Calculated properties

crystal, method, remark, result
BAs(001) contacted by La, r²SCAN with HSE06 band edges, this method failed a lab check: a barrier's change between two contacts on one III–V crystal; this method failed a lab check: a barrier's change between two nitrides or other such compounds on Si or Ge, electron barrier 1.17 eV; hole barrier 0.59 eV
Au(001) in contact with Al-terminated 211 MAX-structured Nb2AlC(0001), r²SCAN+rVV10, -, spacing 1.80 Å
Si0.7Ta0.3O2.15/Ge, r²SCAN, a learned potential made the glass; this method failed its lab check, insulator density 3.648 g/cm³; insulator's optical permittivity 2.543
P4/nmm LaCuOSe(100) on Fm-3m CsH(111), r²SCAN+rVV10, -, work of separation 0.56 J/m²; shortest distance across 2.51 Å; interface dipole 1.88 eV
Bi(0001) in contact with SiO2(110) (rutile type), r²SCAN+rVV10, this method failed a lab check: a work of adhesion's change between two substrates, work of separation 0.34 J/m²; work of adhesion (at most twice the metal's surface energy) 0.34 J/m²; contact angle 84 degrees
Pm-3m Ca3BiN(110) on Pn-3m SiC2N4(110), r²SCAN+rVV10 with HSE06 band edges, -, valence offset (film less substrate) 2.84 eV; conduction offset (film less substrate) -2.02 eV
film of Pt3Ir on HfO2, r²SCAN with HSE06 band edges, a learned potential made the glass; doubtful, hole barrier 2.875 eV
tetragonal NbPd3(001) deposited on tetragonal AlGaAs2(001) [zincblende (100)], r²SCAN+rVV10 with HSE06 band edges, this method failed a lab check: a barrier's change between two metals on one substrate, electron barrier 1.23 eV; hole barrier 0.52 eV